Computed values

O solute atom at the [001] symmetric tilt Σ5 (310) grain boundary in face-centred cubic Au, one solute atom per 0.54 nm² | DFT (r2SCAN) (remark: not checked against measurements; may depend strongly on the coverage) | free-surface segregation energy, ΔE$_{seg}$^FS, relative to interstitial solute in bulk Au, for the lowest-energy site on either fracture surface (negative = segregation favored) -1.47 eV